At the r2SCAN level, Ti2O3 [Immm] shows a ΔHf of -3.16 eV/atom. In the lab, Ti2O3 (β, R-3c) shows a formation enthalpy of -1520.9 kJ/mol (298 K).
According to r2SCAN, Ba2 Li1 O12 P3 Zr1 [P63] has a G-modulus of 33 GPa and a Young's modulus E of 80 GPa.